| Formula | Symmetry | Theory | Vibrational frequency with the highest IR intensity [1/cm] | Infrared intensity I_IR of the strongest IR-active phonon [km/mol] | Combined IR intensity of all vibrational modes [km/mol] | Highest polar longitudinal optical phonon frequency [1/cm] |
|---|---|---|---|---|---|---|
| Mg2CaN2 | P-3m1 | r2SCAN meta-GGA | 478 | 2465 | 4412 | 657 |
| GaSeS | P1 | r2SCAN+rVV10 and r2SCAN | 319 | 244 | 827 | 421 |